DFT results

The ligand transfer F* + AlH(CH3)2 → H* + AlF(CH3)2, which hands H to a top Si atom (originally bonded to 3 O and 1 F) on α-cristobalite SiO2(101) at a surface fluorine density of 4.9 nm⁻² (simulation cell with a 1.63 nm² cross-section parallel to the surface) was studied in r2SCAN+rVV10, where its bond distance of the new H–Si bond in the final state equals 1.46 Å.